First-principles data

Calculations on Ag₅Si₂Te₇ (Cc, No. 9) with r2SCAN+rVV10 yield an electrons per atom (filled shells, Ag 4d) of 9.9, a band centre from the Fermi level (filled shells, Ag 4d) of -3.91 eV, an electrons per atom (filled shells, Si 3p) of 2.5, an electrons per atom (filled shells, Te 5s) of 1.8, a band centre from the Fermi level (filled shells, Te 5s) of -11.19 eV and an electrons per atom (filled shells, Te 5p) of 4.5.

Calculations on LaPtZn₂Si (Imm2, No. 44) with r²SCAN yield an electrons per atom (filled shells, Zn 3d) of 9.9, a band centre from the Fermi level (filled shells, Zn 3d) of -7.42 eV, an electrons per atom (filled shells, Si 3p) of 3.4 and a band centre from the Fermi level (filled shells, Si 3p) of -3.15 eV.